Computed values

When PbCdF4 (space group P2/c) (element: F, temperature: 800, vacancies: 0) is calculated with PET-MAD corrected by r²SCAN, by classical dynamics, the log₁₀ of the MD-simulated 800 K F self-diffusivity D* (defect-free lattice, DFT-corrected machine-learning potential, may be an upper limit) is -5.03 cm²/s, the log₁₀ σ_F (ionic, 800 K, perfect crystal, value or upper limit) is 0.19 log₁₀ of S/cm and the activation energy of fluorine self-diffusion in the defect-free crystal from molecular dynamics with a DFT-corrected interatomic potential is 0.28 eV.

We ran PET-MAD corrected by r²SCAN, by classical dynamics on LaF3 (space group P-3c1) (element: F, temperature: 800, vacancies: 0) (remark: an upper limit) and found that its log₁₀ of the MD-simulated 800 K F self-diffusivity D* (defect-free lattice, DFT-corrected machine-learning potential, may be an upper limit) is -7.35 cm²/s and its log₁₀ σ_F (ionic, 800 K, perfect crystal, value or upper limit) is -2.26 log₁₀ of S/cm.

When HfCdRbF₇ (space group Cmcm) is calculated with PET-MAD corrected by r²SCAN, by classical dynamics (remark: an upper limit), the log₁₀ of the MD-simulated 800 K F self-diffusivity D* (defect-free lattice, DFT-corrected machine-learning potential, may be an upper limit) is -6.83 cm²/s and the log₁₀ σ_F (ionic, 800 K, perfect crystal, value or upper limit) is -2.09 log₁₀ of S/cm.

We ran PET-MAD corrected by r²SCAN+U, by classical dynamics on NiK₂F₆ (space group Fm3̄m) (remark: an upper limit) and found that its log₁₀ of the MD-simulated 800 K F self-diffusivity D* (defect-free lattice, DFT-corrected machine-learning potential, may be an upper limit) is -8.50 cm²/s and its log₁₀ σ_F (ionic, 800 K, perfect crystal, value or upper limit) is -3.54 log₁₀ of S/cm.

We ran PET-MAD corrected by r²SCAN, by classical dynamics on CdPb₂F₆ (space group Immm) (element: F, temperature: 800, vacancies: 0) and found that its log₁₀ of the MD-simulated 800 K F self-diffusivity D* (defect-free lattice, DFT-corrected machine-learning potential, may be an upper limit) is -4.91 cm²/s, its log₁₀ σ_F (ionic, 800 K, perfect crystal, value or upper limit) is 0.30 log₁₀ of S/cm and its activation energy of fluorine self-diffusion in the defect-free crystal from molecular dynamics with a DFT-corrected interatomic potential is 0.28 eV.

We ran PET-MAD corrected by r²SCAN, by classical dynamics on ZrYF₇ (space group P4₂nm) (element: F, temperature: 800, vacancies: 0) and found that its log₁₀ of the MD-simulated 800 K F self-diffusivity D* (defect-free lattice, DFT-corrected machine-learning potential, may be an upper limit) is -5.90 cm²/s, its log₁₀ σ_F (ionic, 800 K, perfect crystal, value or upper limit) is -1.16 log₁₀ of S/cm and its activation energy of fluorine self-diffusion in the defect-free crystal from molecular dynamics with a DFT-corrected interatomic potential is 0.30 eV.

We ran PET-MAD corrected by r²SCAN, by classical dynamics on Cd₂NaKF₆ (space group Pmc2₁) (element: F, temperature: 800, vacancies: 0) (remark: an upper limit) and found that its log₁₀ of the MD-simulated 800 K F self-diffusivity D* (defect-free lattice, DFT-corrected machine-learning potential, may be an upper limit) is -7.81 cm²/s and its log₁₀ σ_F (ionic, 800 K, perfect crystal, value or upper limit) is -2.71 log₁₀ of S/cm.